Q: What does r2SCAN meta-GGA give for hexagonal Ti3Nb2Ge3 in P6_3/mcm, #193?
A: The density of states within about 0.4 eV of the Fermi level is 0.672 states/eV per atom.